Compound & Symmetry & System & Functional & Result & measured \\
\hline
copper aluminum diselenide & P4$_2$/m, no. 84 & (001) in-plane biaxial strain of +2.25% & HSE06 & lattice parameter a 6.240 Å; lattice parameter c 6.170 Å; mass density 3.435 g/cm^3; mean nearest-neighbour distance 2.324 Å; distance from selenium to the closest atom in its first coordination shell 2.294 Å; distance from selenium to the furthest atom in its first coordination sphere 2.415 Å & unstrained CuAlSe2 (chalcopyrite, I-42d): density 4.7 g/cm³ \\
Ga$_2$BP$_3$ & P3m1, no. 156 & (0001) in-plane biaxial strain of -1.5% & r²SCAN & lattice parameter a 3.593 Å; lattice parameter c 9.081 Å; mass density 3.978 g/cm^3; mean nearest-neighbour distance 2.149 Å; distance from phosphorus to the closest atom in its first coordination shell 1.961 Å; distance from phosphorus to the furthest atom in its first coordination sphere 2.346 Å & - \\